Calculated properties

Compound & Case & Theory & Remark & Electronic reaction energy ΔE$_r$ [eV] & Δ$_r$G at 200 °C, p$_i$ = 1 bar for every gas [eV] & Δ$_r$G at 300 °C, p$_i$ = 1 bar for every gas [eV] & Δ$_r$G at 400 °C, p$_i$ = 1 bar for every gas [eV] \\
\hline
reaction Cu(hfac)(vtms)(g) + 7/2 N2O(g) → Cu(s) + vtms(g) + 5/4 CF4(g) + 7/4 CO2(g) + 2 CO(g) + 7/2 N2(g) + HF(g) & hfac: hexafluoroacetylacetonate, vtms: vinyltrimethylsilane, SiC5H12 & RPBE//rev-vdW-DF2 & this method missed its lab check, putting depositions too far uphill & -8.40 & -13.28 & -14.20 & -15.12 \\